Calculated properties

TiSi2 in Fddd, He trapped at a vacancy of Si, He next to 1 Ti by r²SCAN+rVV10 on rescaled r²SCAN geometries (remark: not checked against measurements) -> binding energy of interstitial He to the vacancy (positive if they attract, without zero-point energy) 2.70 eV, binding energy of interstitial He to the vacancy (positive if they attract, with zero-point energy from r2SCAN) 2.73 eV
Al3Sc in Pm-3m, He trapped at a vacancy of Sc, He next to 12 Al by r²SCAN+rVV10 on rescaled r²SCAN geometries (remark: not checked against measurements) -> binding energy of interstitial He to the vacancy (positive if they attract, without zero-point energy) 2.28 eV, binding energy of interstitial He to the vacancy (positive if they attract, with zero-point energy from r2SCAN) 2.31 eV